First-principles data

crystal & space group & case & theory & remark & result \\
\hline
zinc-blende gallium(III) arsenide & F$\bar{4}$3m & $\mathrm{Ga_{As}}$–$\mathrm{Ga_{As}}$ center, charge -1, spin 1/2, about C1 symmetry, nucleus: As with 4 Ga at 2.44 to 2.47 Å, 3.93 Å from the atom with the most spin & DD-PBE0 on HSE06 geometries & sensitive to the k-mesh; the isotropic part lacks core polarization & A$_{iso}$(⁷⁵As) 53.2 MHz; b(⁷⁵As) (anisotropic hf term, A∥ = a + 2b) 26.5 MHz \\
4H-SiC & P63mc & vacancy of Si next to interstitial F, on the hexagonal site of Si, net spin 1 μB at charge 0 and 2 μB at charge -1 & HISS & the spin is unsure; may be a broken-symmetry spin state; such values missed their lab check & PL FWHM (0 K, electron capture, initial charge 0) 0.28 eV; spectral width of the emission at T = 0 K (h⁺ capture, initial q = -1) 0.41 eV \\